DFT results

When a Ga atom (neighbours O at 1.84, 1.86, 2.01 and 2.13 Å; H at 1.65 Å; nearest metal Zn at 3.00 Å; 1.65 Å from the defect) at an O vacancy holding two H (charge +2; as one H on metal and a hydroxyl; the missing O was bonded to 2 In, 1 Ga and 1 Zn; nearest metals Ga at 1.7 Å, Zn at 2.2 Å, In at 2.3 Å, In at 2.3 Å and In at 3.7 Å) in a-InGaZnO4 model prepared by cooling at 270 K/ps is calculated with r2SCAN (remark: such values missed their lab check; a learned potential made the glass), the ⁷¹Ga QCC (C_Q) is -19.6 MHz and the electric-field-gradient (EFG) asymmetry η is 0.59.